## zircon-type ZrSiO₄, complex formed by a N atom occupying an O lattice site and an Y atom occupying a Zr lattice site, charge 0, spin 1, about Cs symmetry, nucleus: Y with 7 O at 2.20 to 2.38 Å and 1 N at 2.69 Å, part of the defect, 2.69 Å from the atom with the most spin
PBEsol on HSE06 geometries results
remark: the isotropic part lacks core polarization
A_iso(⁸⁹Y): 1.19 MHz
axial component b of the ⁸⁹Y hyperfine tensor (where A∥ = a + 2b): -1.17 MHz

## SiH₄/Mo(321) with 1.8 acac nm⁻² preadsorbed, 1.67 nm² cell, acac: acetylacetonate
optB88-vdW//rev-vdW-DF2 results
remark: the same calculation in rev-vdW-DF2 missed its lab check on clean surfaces; an adsorbed state may be short-lived; it may split as it lands; the layer has a lower arrangement that the search missed
chemisorption or physisorption energy (negative if bound): -1.49 eV

## TiTaN2 (space group I41/amd), F trapped at a vacancy of N, F next to 3 Ta and 3 Ti and 12 N
r²SCAN results
remark: the real crystal is probably full of vacancies, unlike this ideal one; rough, from a coarse k-mesh
defect relaxation volume: 5.4 Å3

## HfN (space group Fm-3m), Os migration by the vacancy mechanism, on N's site, paired with a vacancy of N
RPBE on r²SCAN geometries results
remark: not checked against measurements
solute–vacancy binding enthalpy at 0 K (positive when the pair is bound): 0.07 eV